crystal	case	method	remark	core-level F 1s binding energy (from the vacuum level of the adsorbate-free surface, calibrated to one measured line) [eV]
Si(100)-(2×1) with the dangling bond of every dimer atom saturated by one Cl	F atom (in F2S, which has no bond to the surface; bonded to S; one of 2 alike) of reacted SF4 (split into F2S (with no bond to the surface) and 2 × F (on Si)), θ = 0.85 nm⁻²	HSE06 ΔSCF on r²SCAN+rVV10 geometries	its lab check passed, but had no case like this; other products may be lower; less sure, as electrons probably drifted into a level that the hole pulls down	691.97
hydroxylated wurtzite-phase ZnO(10-10) carrying 3.0 terminal and 3.0 bridging OH with 3.0 co-adsorbed H2O per nm²	F atom (in F5W; bonded to W) of the adsorbed product of the step O-H* + WF6 → O-WF5* + HF, θ = 0.75 nm⁻²	r²SCAN ΔSCF on r²SCAN+rVV10 geometries	its lab check passed, but had no case like this; the product may have lower forms; less sure, as electrons probably drifted into a level that the hole pulls down	689.79